{"formula": "Al4Cu2Ni3Pt", "sg": "#156", "case": "+1% isotropic strain within the (10-10) plane", "xc": "SCAN", "D(E) averaged from about 0.2 eV below to about 0.2 eV above E_F [states/eV per atom]": 0.502}